Calculated properties

clean Ir(111) surface, C atom (in C5H5Ru; bonded to H, 2 C and Ru; one of 5 alike) of the adsorbed product of the step RuCp2 → Ru(C5H5)* + C5H5*, θ = 0.98 nm⁻² | r²SCAN ΔSCF on r²SCAN+rVV10 geometries (remark: its lab check passed, but had no case like this; the product may have lower forms) | C 1s BE (vs. EF, one-point calibration to experiment): 284.52 eV
amorphous SiO2 bearing 4.1 silicon-bound CH3 groups per square nanometer, C atom (in C2H6Ga; bonded to 3 H and Ga; one of 2 alike) of reacted GaMe3 (split into C2H6Ga (on O) and CH3 (on Si)), θ = 0.69 nm⁻² | PBEsol ΔSCF on r²SCAN+rVV10 geometries (remark: its lab check passed, but had no case like this; one small patch, and a learned potential made the glass; other products may be lower) | C 1s core-level binding energy (CLBE, from the surface's pre-adsorption vacuum level, aligned to one measured peak): 289.44 eV
a-Al2O3 functionalized with OH at 7.2 groups/nm², C atom (bonded to H and 2 N) of intact adsorbed imidazole, θ = 0.90 nm⁻² | PBEsol ΔSCF on r²SCAN+rVV10 geometries (remark: one small patch, and a learned potential made the glass; the surface is metastable, as it has a lower form) | C 1s core-level binding energy (CLBE, from the surface's pre-adsorption vacuum level, aligned to one measured peak): 292.41 eV
bare (10-10) face of AlN, C atom (in C2H6Al; bonded to 3 H and Al, and to Al of the surface) of reacted AlMe3 (split into C2H6Al (on Al and N) and CH3 (on Al)), θ = 1.08 nm⁻² | r²SCAN ΔSCF on r²SCAN+rVV10 geometries (remark: its lab check passed, but had no case like this; other products may be lower) | C 1s core-level binding energy (CLBE, from the surface's pre-adsorption vacuum level, aligned to one measured peak): 288.97 eV
bare (110) face of RuAl, C atom (in C2H6Al; bonded to 3 H and Al) of reacted AlMe2Cl (split into C2H6Al (on Ru) and Cl (on Al and Ru)), θ = 1.00 nm⁻² | PBEsol ΔSCF on r²SCAN+rVV10 geometries (remark: its lab check passed, but had no case like this; other products may be lower) | C 1s BE (vs. EF, one-point calibration to experiment): 283.43 eV
(-111)-oriented monoclinic HfO2 after surface hydroxylation (2.3 × 10¹⁴ terminal and 2.3 × 10¹⁴ bridging OH groups/cm²), C atom (in C6H17HfN2; bonded to 3 H and C; one of 2 alike) of the adsorbed product of the step O-Hf(NEtMe)3* → O-HfH(NEtMe)2* + MeN=CHMe (earlier: Hf(NEtMe)4 binds at O-H and loses NEtMe as HNEtMe), θ = 0.76 nm⁻² | r²SCAN ΔSCF on r²SCAN+rVV10 geometries (remark: its lab check passed, but had no case like this; the product may have lower forms) | C 1s core-level binding energy (CLBE, from the surface's pre-adsorption vacuum level, aligned to one measured peak): 289.98 eV
gaseous tetramethylethylenediamine (tmeda), C atom (bonded to 3 H and N; one of 4 alike), isolated, in vacuum | r²SCAN ΔSCF on r²SCAN+rVV10 geometries | C 1s core ionization energy (vacuum-level reference, calibrated using one measured peak): 291.16 eV | carbon 1s core-electron binding energy shift (ΔCEBE) from C bonded to 4 H in gaseous CH4: 0.32 eV | initial-state term of ΔEB(C 1s) relative to C attached to 4 H in CH4 gas: 0.95 eV | C 1s core-level shift minus its initial-state part, relative to C bonded to 4 H in gas-phase CH4: -0.63 eV
clean W(110) surface, C atom (in C5H5; bonded to H and 2 C, and to W of the surface; C-C 1.47 to 1.48 Å, C-surface W 2.37 Å; one of 2 alike) of the adsorbed product of the step RuCp2 → Ru(C5H5)* + C5H5*, θ = 0.88 nm⁻² | r²SCAN ΔSCF on r²SCAN+rVV10 geometries (remark: its lab check passed, but had no case like this; the product may have lower forms) | C 1s BE (vs. EF, one-point calibration to experiment): 284.17 eV
bare (100)-oriented silicon surface with asymmetric dimers in a primitive (2×2) pattern, C atom (bonded to 2 H and O, and to Si of the surface) of intact adsorbed HCHO, θ = 0.85 nm⁻² | PBEsol ΔSCF on r²SCAN+rVV10 geometries | C 1s core-level binding energy (CLBE, from the surface's pre-adsorption vacuum level, aligned to one measured peak): 290.18 eV
Ru(0001)-p(2×2)-O (θ = 1/4, hcp sites), C atom (bonded to 3 H and N; C-N 1.46 Å; one of 4 alike) of intact adsorbed ZrCp(NMe2)3, θ = 0.99 nm⁻² | PBEsol ΔSCF on r²SCAN+rVV10 geometries (remark: its lab check passed, but had no case like this) | C 1s BE (vs. EF, one-point calibration to experiment): 285.22 eV
gaseous tetraethoxysilane (Si(OEt)4), C atom (bonded to 3 H and C; one of 4 alike), isolated, in vacuum | HSE06 ΔSCF on r²SCAN+rVV10 geometries | C 1s core ionization energy (vacuum-level reference, calibrated using one measured peak): 290.44 eV | carbon 1s core-electron binding energy shift (ΔCEBE) from C bonded to 4 H in gaseous CH4: -0.40 eV
bare amorphous InGaZnO4 substrate, C atom (bonded to 3 H and C; 0.2 Å above the adsorbate-free surface's top heavy atom; one of 2 alike) of intact adsorbed InEt3, θ = 0.86 nm⁻² | PBEsol ΔSCF on r²SCAN+rVV10 geometries (remark: its lab check passed, but had no case like this; one small patch, and a learned potential made the glass; at best metastable, as a reacted form is lower) | C 1s core-level binding energy (CLBE, from the surface's pre-adsorption vacuum level, aligned to one measured peak): 290.08 eV
(0001) face of beta-Si3N4 bearing 6.0 NH2 and 6.0 NH species per square nanometre, C atom (in C7H9Ru; bonded to 3 H and C) of the adsorbed product of the step N-H* + Ru(EtCp)2 → N-Ru(EtCp)* + EtCpH, θ = 0.67 nm⁻² | PBEsol ΔSCF on r²SCAN+rVV10 geometries (remark: its lab check passed, but had no case like this; the product may have lower forms) | C 1s core-level binding energy (CLBE, from the surface's pre-adsorption vacuum level, aligned to one measured peak): 289.00 eV
gaseous bis(acetylacetonato)zinc (Zn(acac)2), C atom (bonded to 3 H and C; one of 4 alike), isolated, in vacuum | r²SCAN ΔSCF on r²SCAN+rVV10 geometries (remark: its lab check passed, but lacked some of these elements) | C 1s core ionization energy (vacuum-level reference, calibrated using one measured peak): 290.62 eV | carbon 1s core-electron binding energy shift (ΔCEBE) from C bonded to 4 H in gaseous CH4: -0.22 eV | initial-state term of ΔEB(C 1s) relative to C attached to 4 H in CH4 gas: 0.55 eV | C 1s core-level shift minus its initial-state part, relative to C bonded to 4 H in gas-phase CH4: -0.77 eV
clean Mo(110) surface, C atom (bonded to H and 2 C, and to Mo of the surface; C-C 1.43 to 1.46 Å, C-surface Mo 2.21 Å; one of 3 alike) of intact adsorbed benzene, θ = 0.89 nm⁻² | r²SCAN ΔSCF on r²SCAN+rVV10 geometries (remark: its lab check passed, but had no case like this) | C 1s BE (vs. EF, one-point calibration to experiment): 283.96 eV
clean Cu(111) surface, C atom (bonded to 3 H and S) of intact adsorbed MeSO3H, θ = 1.14 nm⁻² | RPBE ΔSCF on r²SCAN+rVV10 geometries (remark: its lab check passed, but had no case like this) | C 1s BE (vs. EF, one-point calibration to experiment): 285.67 eV
gaseous tetramethyltin (SnMe4), C atom (bonded to 3 H and Sn; one of 4 alike), isolated molecule | r²SCAN ΔSCF on r²SCAN+rVV10 geometries | C 1s core ionization energy (vacuum-level reference, calibrated using one measured peak): 289.58 eV | carbon 1s core-electron binding energy shift (ΔCEBE) from C bonded to 4 H in gaseous CH4: -1.26 eV | initial-state term of ΔEB(C 1s) relative to C attached to 4 H in CH4 gas: 0.04 eV | C 1s core-level shift minus its initial-state part, relative to C bonded to 4 H in gas-phase CH4: -1.30 eV
gaseous diethylselenium (SeEt2), C atom (bonded to 2 H, C and Se; one of 2 alike), isolated, in vacuum | PBEsol ΔSCF on r²SCAN+rVV10 geometries (remark: its lab check passed, but lacked some of these elements) | C 1s core ionization energy (vacuum-level reference, calibrated using one measured peak): 290.90 eV | carbon 1s core-electron binding energy shift (ΔCEBE) from C bonded to 4 H in gaseous CH4: 0.06 eV
hydroxylated (-111) face of monoclinic-phase ZrO2 bearing 4.5 bridging OH groups per square nanometer, C atom (bonded to H, N and C; one of 2 alike) of intact adsorbed pyridine, θ = 0.75 nm⁻² | HSE06 ΔSCF on r²SCAN+rVV10 geometries (remark: its lab check passed, but had no case like this) | C 1s core-level binding energy (CLBE, from the surface's pre-adsorption vacuum level, aligned to one measured peak): 290.82 eV
diamond(111), with one H on each top C atom, surface C atom (bonded to 4 C; 0.5 Å below the surface's top heavy atom; one of 16 alike) | r²SCAN ΔSCF on r²SCAN+rVV10 geometries | C 1s core ionization energy (vacuum-level reference, calibrated using one measured peak): 288.39 eV | C 1s chemical shift referenced to the substrate's own C 1s line: 0.20 eV | initial-state part of BE(C 1s) − BE(substrate C 1s): 0.02 eV | ΔBE_final(C 1s) vs. substrate peak: 0.18 eV
gaseous trimethoxy(phenyl)silane (SiPh(OMe)3), C atom (bonded to H and 2 C; C-C 1.39 Å; the higher in binding energy of 2 such), isolated, in vacuum | HSE06 ΔSCF on r²SCAN+rVV10 geometries | C 1s core ionization energy (vacuum-level reference, calibrated using one measured peak): 290.25 eV | carbon 1s core-electron binding energy shift (ΔCEBE) from C bonded to 4 H in gaseous CH4: -0.59 eV
clean (001) face of TiSi2 in the C54 structure, C atom (in C2H6Ga; bonded to 3 H and Ga, and to Ti of the surface; one of 2 alike) of reacted GaMe3 (split into C2H6Ga (on Si and Ti) and CH3 (on Si and Ti)), θ = 0.64 nm⁻² | PBEsol ΔSCF on r²SCAN+rVV10 geometries (remark: its lab check passed, but had no case like this; the thin slab distorts; the surface is metastable, as it has a lower form; other products may be lower) | C 1s BE (vs. EF, one-point calibration to experiment): 284.50 eV
clean (010) face of orthorhombic NiSi (Pnma, shortest axis b), C atom (bonded to H and 2 C; one of 2 alike) of intact adsorbed MgCp2, θ = 0.89 nm⁻² | RPBE ΔSCF on r²SCAN+rVV10 geometries (remark: its lab check passed, but had no case like this; the thin slab distorts; the surface is metastable, as it has a lower form; partly dissociated, with a bond stretched by over 18%; at best metastable, as a reacted form is lower) | C 1s BE (vs. EF, one-point calibration to experiment): 284.34 eV